Formula  Space group  System  experiment  Functional  Remark  Electron affinity [eV]
zircon (ZrSiO4)  -  (110) slab, 4.7 Å film  -  RPBE  -  3.75
Cd2SSe  P4/mmm  (110) surface, 11.0 Å film  -  GGA-PBEsol  -  5.14
BiNaTe2  #166  (11-20) slab, 4.5 Å film  -  AM05  -  3.22
TaInS2Se2  #6  two-dimensional crystal, 1 layer  -  r²SCAN+rVV10  doubtful  5.43
ordered In0.5Al0.5P0.5As0.5  #160  (11-20) slab, 8.1 Å film  -  HSE06 hybrid DFT  -  3.79
NaNbO3  -  (10-11) film, about 9 Å thick  -  GGA-PBEsol  -  2.66
stishovite (SiO2)  P42/mnm  (001) surface, 4.0 Å film  SiO2 (phase not stated): electron affinity = 0.9 eV  HSE06@PBE  -  4.55
SnSc2O5  #63  (001) slab, 15.7 Å film  -  DFT-LDA  -  2.38
PdSr2O3  -  thin film exposing the (001) face, about 13 Å thick, with Ca for the outermost Sr  -  GGA-PBEsol  -  3.20
CdMg2O3  #71  (010) slab, 4.4 Å film  -  GGA-PBE  -  3.20
ordered Sn0.5Ge0.5  #216  (110) slab, 6.5 Å film, hydrogen-capped  -  GGA-PBEsol  -  3.68
ordered PbSe0.8Te0.2  #12  (100) slab, 18.9 Å film  -  GGA-PBE  -  3.85
platinum(IV) sulfide (PtS2)  #164  two-dimensional crystal, 3 layers  -  GGA-PBE  -  4.83
hexagonal gallium monosulfide  -  two-dimensional crystal, 4 layers  -  r²SCAN+D3(BJ)  -  3.96
sodium bismuth disulfide (NaBiS2)  #166  (11-20) slab, 8.0 Å film  -  revPBE+D3(BJ)  -  2.77
germanium(IV) sulfide (GeS2)  #154  (10-11) slab, 8.0 Å film  -  r2SCAN meta-GGA  -  5.54
Bi2AgS3Br  #11  (010) slab, 6.0 Å film  -  HSE06@PBE  -  4.49
cadmium(II) fluoride (CdF2)  -  thin film exposing the (111) face, about 10 Å thick, with Br for the outermost F  -  HSE06@PBE  -  4.82
2H-aluminium phosphide  -  (10-10) slab, 6.7 Å film  -  PBEsol+D3  -  4.07
Ga3ScC3  #187  (11-20) slab, 6.9 Å film  -  r²SCAN+D3(BJ)  -  3.32
2H-tungsten telluride  -  two-dimensional crystal, 4 layers  -  PBE+rVV10L  -  3.77
Ge3C  #156  (11-20) slab, 3.6 Å film  -  DFT-LDA  -  4.42
Ga2AlBAs4  P3m1  (11-20) surface, 3.8 Å film  -  GGA-PBEsol  -  3.97
ordered Sc0.6In0.4N  #139  (110) slab, 4.6 Å film  -  r2SCAN meta-GGA  -  3.39
Zn3SeTe2  #156  (11-20) slab, 8.5 Å film  -  RPBE+D3  -  3.41
InSb3Se3Te3  -  neutral Te_Se defect (site 1 of 3) in a sheet, 20-atom cell  -  HSE06@PBE  doubtful  4.65
sinoite (disilicon dinitride oxide)  -  (110) slab, 14.1 Å film  -  GGA-PBEsol  -  3.04
ordered Sn0.5Ge0.5O2  #14  (010) slab, 4.7 Å film  -  HSE06@PBE  -  6.05
diamond-cubic germanium  -  (001) slab, 10.0 Å film, hydrogen-capped  -  GGA-PBEsol  -  3.62
PbSe  -  (001) film, about 9 Å thick, with Ge for the outermost Pb  -  HSE06@PBE  -  4.42
2H-WSSe  #186  two-dimensional crystal, 3 layers  -  vdW-DF-cx  doubtful  3.54
CdI2-type MgI2  P-3m1  sheet, 1 layer  -  DFT-LDA  -  2.91